{"formula": "the reaction CHCHO* → HCO* + CH* on Rh(100)", "xc": "rev-vdW-DF2", "remark": "this method missed its lab check", "activation barrier from the adsorbed reactant [eV]": 1.14}
{"formula": "the reaction CHC* → CH* + C* on Ir(111) precovered with 5.8 N per nm²", "case": "1.03 nm² cell", "xc": "optB88-vdW//rev-vdW-DF2", "remark": "the same calculation in rev-vdW-DF2 missed its lab check on clean surfaces' barriers; the layer rearranges into a higher form than its reference, and a lower one may exist", "activation barrier from the adsorbed reactant [eV]": 1.37}
{"formula": "reaction MoCp2Cl2* → MoCpCl2* + (Cp)* on Mo(110) precovered with 14.3 Al per nm²", "case": "periodic surface cell of 1.75 square nanometres", "xc": "r2SCAN+rVV10//rev-vdW-DF2", "remark": "the same calculation in rev-vdW-DF2 missed its lab check on clean surfaces' barriers; only an estimate, as no saddle converged", "activation barrier from the adsorbed reactant [eV]": 0.82, "energy of the transition state relative to the gas-phase reactant [eV]": -0.91}
{"formula": "reaction Ni(Cp)* → Ni* + (Cp)* on Ni/Si-terminated NiSi(010) (axes b < a < c)", "xc": "r2SCAN+rVV10//rev-vdW-DF2", "remark": "the same calculation in rev-vdW-DF2 missed its lab check", "activation barrier from the adsorbed reactant [eV]": 0.82}